DFT results

According to HSE06, Hf6LaN9 [P-31m] has an E_g (HSE06) of 2.56 eV.